Calculated properties

When Sc7In3N2 (space group I4/mmm) (element: Sc) is calculated with r²SCAN+U+V, the average linear-response Hubbard U (r2SCAN) is 4.26 eV and the mean extended Hubbard parameter V for metal–ligand pairs (r2SCAN, linear response) is 0.69 eV.